{"formula": "Pa2MgSb2N2", "sg": "C2/m", "xc": "r²SCAN", "Pa 6d electron count per atom (filled states)": 2.3, "VBM-referenced center of mass of the occupied Pa 6d partial DOS [eV]": -4.16, "Pa 5f electron count per atom (filled states)": 1.6, "VBM-referenced center of mass of the occupied Pa 5f partial DOS [eV]": -2.31, "Sb 5s electron count per atom (filled states)": 1.5, "VBM-referenced center of mass of the occupied Sb 5s partial DOS [eV]": -9.25}
{"formula": "CaZr(AsO4)2", "sg": "C2/m", "xc": "r²SCAN", "O 2p electron count per atom (filled states)": 5.0, "VBM-referenced center of mass of the occupied O 2p partial DOS [eV]": -2.53}